DFT-LDA gives a tin-on-indium substitution (SnIn) in InGa₅BAs₇ in R3m (1 in 4) (remark: doubtful: it includes the strain energy of another functional's geometry) a substitution energy E_sub of 0.49 eV.